First-principles data

| Compound | Space group | System | Method | Remark | Mean electronic relative permittivity | Long-wavelength refractive index (mean over directions) |
|---|---|---|---|---|---|---|
| SSe₂Zn₃ | P3m1 | +1% axial strain in the [1-100] direction | DFT-PBEsol | doubtful | 6.989 | 2.644 |